DFT results

r2SCAN+rVV10 predicts that zinc carbazate (ZnC$_{2}$O$_{4}$N$_{4}$H$_{6}$) [Pc] has an average on-site force constant of Zn of 173 N/m, an average on-site force constant of C of 919 N/m, an average on-site force constant of O of 411 N/m, an average on-site force constant of N of 787 N/m and an average on-site force constant of H of 266 N/m.
HSE06 + SOC gives AgCd$_{2}$GaO$_{4}$ [I$\bar{4}$2m] an intrinsic a-axis conductivity normalised by the relaxation time τ at 600 K of 0.00046 ×10¹⁸ per Ω m s, an intrinsic a-axis conductivity normalised by the relaxation time τ at 900 K of 0.025 ×10¹⁸ per Ω m s, a relaxation-time-normalized electrical conductivity of the undoped crystal parallel to the c axis at 600 K of 0.00044 ×10¹⁸ per Ω m s and a relaxation-time-normalized electrical conductivity of the undoped crystal parallel to the c axis at 900 K of 0.024 ×10¹⁸ per Ω m s.